Task: estimate the HSE06+D3(BJ) result for a sheet of HfSnSSe3 (Pm) (1 layer).
Answer: calculated smallest direct gap 1.361 eV